Within r2SCAN+rVV10 with HSE06 band edges, barium (110) on a Hf-terminated strontium hafnate (101) substrate is found to have an electron barrier of 0.76 eV.

Within r2SCAN with HSE06 band edges, the YAg–4H-SiC (0001) interface (remark: this method failed its lab check) is found to have an electron barrier of 1.23 eV and a hole barrier of 1.91 eV.